DFT results

r²SCAN predicts that an O atom (neighbours Ga at 1.81 Å (which has 4 O), Ga at 1.83 Å (4 O), In at 2.26 Å (3 O); 2.77 Å from the defect) at an O vacancy holding one H (charge -1; as H on metal; the missing O was bonded to 4 In; nearest metals In at 1.9 Å, In at 2.0 Å, In at 2.5 Å, In at 2.7 Å and Ga at 3.6 Å) in low-density a-InGaZnO4 model with ρ = 5.53 g·cm⁻³ (remark: not checked against measurements; a learned potential made the glass; metals trap two of the electrons, and in HSE06 such forms are almost never as stable as charge +1; includes a lasting rearrangement of the glass; without the cell's charged background, about 0.2 eV higher per unit of positive charge; with the core hole its sign may differ) has an initial-state chemical shift of the O 1s binding energy from its mean in the defect-free film of 0.04 eV and an O 1s binding energy shift without final-state effects, relative to the same atom in the absence of the defect of -0.66 eV.